Calculated properties

Y2O3(111) (bixbyite, hydroxylated, bridging OH: 3.1 nm⁻²), C atom (in C6H6N; bonded to H and 2 C, and to Y of the surface; one of 2 alike) of the adsorbed product of the step OH* + aniline → NHPh* + H2O, adsorbed at a surface density of 0.52 × 10¹⁴ per cm²
functional: r²SCAN ΔSCF on r²SCAN+rVV10 geometries
remark: not checked against measurements; the product may have lower forms
core-level C 1s binding-energy shift (relative to C bonded to H and 2 C in gaseous aniline, C-C 1.39 to 1.40 Å): -1.53 eV
initial-state part of the C 1s shift (relative to C bonded to H and 2 C in gaseous aniline, C-C 1.39 to 1.40 Å): -0.26 eV
final-state (screening) part of the C 1s shift (relative to C bonded to H and 2 C in gaseous aniline, C-C 1.39 to 1.40 Å): -1.27 eV